Computed values

crystal	symmetry	system	measured	functional	result
ordered W0.5Mo0.5	Pmmm	(001) surface, 15.6 Å film	-	PW91	near-Fermi-level density of states (DOS, window half-width ≈ 0.2 eV) 0.658 states/eV per atom
TiVO4	Cmmm	(100) surface, 13.0 Å film	-	AM05	work function Φ 5.55 eV
CdCl2-type NiCl2	R-3m	sheet, 1 layer	-	PBE+D3(BJ)	ionisation energy 6.55 eV
beryllium bromide	Ibam	-	formation enthalpy -356 kJ/mol (298 K)	PET-OMAD-S+D3(BJ) (machine-learned potential)	formation energy per atom -1.22 eV/atom